{"formula": "TiGaN2", "sg": "#123", "xc": "HSE06", "remark": "doubtful: it includes the strain energy of another functional's geometry", "energy of mixing from GaN and TiN in the Fm-3m structure [meV/atom]": 170.0}